Simulation summary

dissociation step *Ru(PF₂)(PF₃) → *Ru(PF₃) + *PF₂ on the (0001) facet of Ru
functional: harmonic transition-state theory on r2SCAN+rVV10//rev-vdW-DF2
remark: the same calculation in rev-vdW-DF2 missed its lab check on barriers
log10(k_f/s⁻¹) at 200 °C: 3.1
log10(k_f/s⁻¹) at 300 °C: 4.8
log10(k_f/s⁻¹) at 400 °C: 6.1

*CCHCHC(O)CHC → *CCHCHCCHC + *O over Rh(111)
functional: harmonic transition-state theory on RPBE//rev-vdW-DF2
log10(k_f/s⁻¹) at 200 °C: 4.7
log10(k_f/s⁻¹) at 300 °C: 6.2
log10(k_f/s⁻¹) at 400 °C: 7.2
lg(k_rev/s⁻¹) at 300 °C, site-normalised, unit coverages: 3.5